DFT results

1. monoclinic Sc6AsP2Te3 in No. 12: r2SCAN electrons per atom (filled shells, Sc 3d) 1.9, band centre from the Fermi level (filled shells, Sc 3d) -2.93 eV, electrons per atom (filled shells, As 4s) 1.6, band centre from the Fermi level (filled shells, As 4s) -11.50 eV, electrons per atom (filled shells, As 4p) 4.1, band centre from the Fermi level (filled shells, As 4p) -3.37 eV
2. CaSbO(AsO4) in P212121: r2SCAN electrons per atom (filled shells, Sb 5s) 1.5, band centre from the valence band top (filled shells, Sb 5s) -5.47 eV, electrons per atom (filled shells, Sb 5p) 1.5, band centre from the valence band top (filled shells, Sb 5p) -3.33 eV, electrons per atom (filled shells, As 4s) 0.5, band centre from the valence band top (filled shells, As 4s) -9.15 eV
3. monoclinic CsRb2YBr6 in No. 14: r2SCAN+rVV10 electrons per atom (filled shells, Cs 5p) 6.0, band centre from the valence band top (filled shells, Cs 5p) -6.50 eV, electrons per atom (filled shells, Rb 4p) 6.0, band centre from the valence band top (filled shells, Rb 4p) -9.00 eV, electrons per atom (filled shells, Y 4d) 1.7, electrons per atom (filled shells, Br 4p) 5.6
4. monoclinic Sr7CaMn3Ti5O24 in No. 8: r2SCAN+U electrons per atom (filled shells, Mn 3d) 4.8, band centre from the valence band top (filled shells, Mn 3d) -4.24 eV, electrons per atom (filled shells, Ti 3d) 1.9, band centre from the valence band top (filled shells, Ti 3d) -3.42 eV, electrons per atom (filled shells, O 2p) 5.1, band centre from the valence band top (filled shells, O 2p) -2.35 eV
5. cubic SnV4Se8 in No. 216: r2SCAN electrons per atom (filled shells, Sn 5s) 1.4, band centre from the Fermi level (filled shells, Sn 5s) -8.48 eV, electrons per atom (filled shells, Sn 5p) 2.0, electrons per atom (filled shells, V 3d) 3.7, band centre from the Fermi level (filled shells, V 3d) -2.00 eV, electrons per atom (filled shells, Se 4p) 4.5
6. tetragonal CrV2O6 in No. 136: r2SCAN+U electrons per atom (filled shells, Cr 3d) 4.0, band centre from the Fermi level (filled shells, Cr 3d) -3.41 eV, electrons per atom (filled shells, V 3d) 2.9, band centre from the Fermi level (filled shells, V 3d) -4.60 eV, electrons per atom (filled shells, O 2p) 4.9, band centre from the Fermi level (filled shells, O 2p) -4.47 eV
7. BaAu2SbAs in P21/m: r2SCAN+rVV10 electrons per atom (filled shells, Ba 5p) 6.0, band centre from the Fermi level (filled shells, Ba 5p) -13.71 eV, electrons per atom (filled shells, Au 5d) 9.7, band centre from the Fermi level (filled shells, Au 5d) -4.94 eV, electrons per atom (filled shells, Sb 5s) 1.8, band centre from the Fermi level (filled shells, Sb 5s) -9.60 eV
8. tetragonal La2MgCu4Ga3 in No. 115: r2SCAN electrons per atom (filled shells, Ga 4s) 1.3, band centre from the Fermi level (filled shells, Ga 4s) -6.32 eV, electrons per atom (filled shells, Ga 4p) 2.7, band centre from the Fermi level (filled shells, Ga 4p) -2.20 eV
9. orthorhombic Tb6Ni2Sn in No. 71: r2SCAN electrons per atom (filled shells, Sn 5p) 3.1, band centre from the Fermi level (filled shells, Sn 5p) -2.40 eV
10. triclinic C14H14N2O5 in No. 2: r2SCAN+rVV10 electrons per atom (filled shells, N 2p) 3.7, band centre from the valence band top (filled shells, N 2p) -5.09 eV
11. orthorhombic AlNS2Cl4 in No. 62: r2SCAN+rVV10 electrons per atom (filled shells, Al 3p) 0.8, band centre from the valence band top (filled shells, Al 3p) -2.44 eV, electrons per atom (filled shells, N 2p) 3.0, band centre from the valence band top (filled shells, N 2p) -5.65 eV, electrons per atom (filled shells, S 3p) 3.4, band centre from the valence band top (filled shells, S 3p) -2.93 eV
12. KLiBaBr4 in P21/m: r2SCAN+rVV10 electrons per atom (filled shells, K 3p) 6.0, band centre from the valence band top (filled shells, K 3p) -12.13 eV, electrons per atom (filled shells, Ba 5p) 6.0, band centre from the valence band top (filled shells, Ba 5p) -11.47 eV, electrons per atom (filled shells, Br 4p) 5.8, band centre from the valence band top (filled shells, Br 4p) -1.28 eV
13. tetragonal Mg3ZrPd4 in No. 123: r2SCAN electrons per atom (filled shells, Zr 4d) 3.0, band centre from the Fermi level (filled shells, Zr 4d) -2.39 eV, electrons per atom (filled shells, Pd 4d) 9.5, band centre from the Fermi level (filled shells, Pd 4d) -3.44 eV
14. LaRhIrSnP in P4/nmm: r2SCAN electrons per atom (filled shells, Ir 5d) 7.8, band centre from the Fermi level (filled shells, Ir 5d) -3.65 eV, electrons per atom (filled shells, Sn 5s) 1.3, band centre from the Fermi level (filled shells, Sn 5s) -8.00 eV, electrons per atom (filled shells, Sn 5p) 2.7, band centre from the Fermi level (filled shells, Sn 5p) -3.67 eV
15. Na3LiCuTeO6 in C2: r2SCAN+U electrons per atom (filled shells, O 2p) 5.2, band centre from the valence band top (filled shells, O 2p) -2.49 eV
16. orthorhombic Ba2YMgTe5 in No. 36: r2SCAN+rVV10 electrons per atom (filled shells, Ba 5p) 6.0, band centre from the Fermi level (filled shells, Ba 5p) -12.64 eV, electrons per atom (filled shells, Y 4d) 1.9, electrons per atom (filled shells, Te 5s) 1.8, band centre from the Fermi level (filled shells, Te 5s) -9.88 eV, electrons per atom (filled shells, Te 5p) 5.0
17. rhombohedral Ba8As3NI4 in No. 166: r2SCAN+rVV10 electrons per atom (filled shells, N 2p) 4.7, band centre from the valence band top (filled shells, N 2p) -0.29 eV, electrons per atom (filled shells, I 5p) 5.7, band centre from the valence band top (filled shells, I 5p) -3.59 eV
18. trigonal SrZrPt2Ga2 in No. 164: r2SCAN electrons per atom (filled shells, Ga 4p) 2.5, band centre from the Fermi level (filled shells, Ga 4p) -2.64 eV
19. orthorhombic Li4Sr3P4 in No. 71: r2SCAN electrons per atom (filled shells, P 3p) 4.7, band centre from the valence band top (filled shells, P 3p) -2.04 eV
20. Ba2CeNpO6 in Fm-3m: r2SCAN+U electrons per atom (filled shells, Np 6d) 1.5, band centre from the valence band top (filled shells, Np 6d) -4.22 eV, electrons per atom (filled shells, Np 5f) 3.8, band centre from the valence band top (filled shells, Np 5f) -0.99 eV, electrons per atom (filled shells, O 2p) 4.8, band centre from the valence band top (filled shells, O 2p) -3.36 eV
21. KGaGeTe3 in Cmcm: r2SCAN+rVV10 electrons per atom (filled shells, K 3p) 6.0, band centre from the Fermi level (filled shells, K 3p) -14.68 eV, electrons per atom (filled shells, Ga 4s) 1.2, band centre from the Fermi level (filled shells, Ga 4s) -7.32 eV, electrons per atom (filled shells, Ga 4p) 1.9, electrons per atom (filled shells, Ge 4s) 1.9
22. Na4Hf2Ge3O12 in R-3c: r2SCAN electrons per atom (filled shells, Hf 5d) 1.7, band centre from the valence band top (filled shells, Hf 5d) -2.97 eV, electrons per atom (filled shells, Ge 4s) 0.5, band centre from the valence band top (filled shells, Ge 4s) -6.64 eV, electrons per atom (filled shells, Ge 4p) 1.0, band centre from the valence band top (filled shells, Ge 4p) -3.64 eV
23. orthorhombic Y2Pd4Ga5 in No. 69: r2SCAN electrons per atom (filled shells, Ga 4p) 2.3, band centre from the Fermi level (filled shells, Ga 4p) -3.46 eV
24. tetragonal Cs3NbCl7 in No. 127: r2SCAN+rVV10 electrons per atom (filled shells, Cs 5p) 6.0, band centre from the valence band top (filled shells, Cs 5p) -8.13 eV, electrons per atom (filled shells, Nb 4d) 3.5, electrons per atom (filled shells, Cl 3p) 5.5, band centre from the valence band top (filled shells, Cl 3p) -3.54 eV
25. rhombohedral Tl4Y3BiTe8 in No. 166: r2SCAN+rVV10 electrons per atom (filled shells, Bi 6p) 2.5, electrons per atom (filled shells, Te 5s) 1.7, band centre from the valence band top (filled shells, Te 5s) -11.20 eV, electrons per atom (filled shells, Te 5p) 4.5, band centre from the valence band top (filled shells, Te 5p) -2.65 eV
26. monoclinic Mg2Ag3Ga4 in No. 12: r2SCAN electrons per atom (filled shells, Ag 4d) 9.8, band centre from the Fermi level (filled shells, Ag 4d) -5.52 eV, electrons per atom (filled shells, Ga 4s) 1.4, band centre from the Fermi level (filled shells, Ga 4s) -6.17 eV, electrons per atom (filled shells, Ga 4p) 2.6, band centre from the Fermi level (filled shells, Ga 4p) -3.59 eV
27. tetragonal Fe2CoInN in No. 123: r2SCAN electrons per atom (filled shells, In 5p) 2.5, band centre from the Fermi level (filled shells, In 5p) -4.03 eV, electrons per atom (filled shells, N 2p) 4.3, band centre from the Fermi level (filled shells, N 2p) -6.75 eV
28. rhombohedral Cs2NaAu3F12 in No. 148: r2SCAN electrons per atom (filled shells, Cs 5p) 6.0, band centre from the valence band top (filled shells, Cs 5p) -4.89 eV, electrons per atom (filled shells, Au 5d) 8.6, band centre from the valence band top (filled shells, Au 5d) -2.62 eV, electrons per atom (filled shells, F 2p) 5.6, band centre from the valence band top (filled shells, F 2p) -2.61 eV
29. KCaCrCl6 in P-31c: r2SCAN+U+rVV10 electrons per atom (filled shells, K 3p) 6.0, band centre from the valence band top (filled shells, K 3p) -11.18 eV, electrons per atom (filled shells, Cr 3d) 4.4, band centre from the valence band top (filled shells, Cr 3d) -1.83 eV, electrons per atom (filled shells, Cl 3p) 5.6, band centre from the valence band top (filled shells, Cl 3p) -1.46 eV
30. cubic Rb3P6N11 in No. 213: r2SCAN electrons per atom (filled shells, Rb 4p) 6.0, band centre from the valence band top (filled shells, Rb 4p) -9.89 eV, electrons per atom (filled shells, P 3p) 1.5, band centre from the valence band top (filled shells, P 3p) -6.80 eV, electrons per atom (filled shells, N 2p) 4.4, band centre from the valence band top (filled shells, N 2p) -3.43 eV
31. orthorhombic CaCu5Al7 in No. 44: r2SCAN electrons per atom (filled shells, Cu 3d) 9.7, band centre from the Fermi level (filled shells, Cu 3d) -3.91 eV, electrons per atom (filled shells, Al 3p) 2.5, band centre from the Fermi level (filled shells, Al 3p) -3.92 eV
32. monoclinic RbCoMoCl6 in No. 5: r2SCAN+U+rVV10 electrons per atom (filled shells, Cl 3p) 5.5, band centre from the valence band top (filled shells, Cl 3p) -2.39 eV